First-principles data

According to WC, Ag2 As1 Sb1 Se2 in Pmn21, no. 31 (remark: doubtful: it includes the strain energy of another functional's geometry) has a mixing enthalpy with respect to Pnma AgSbSe and Pnma AgAsSe of -3.942 meV atom⁻¹.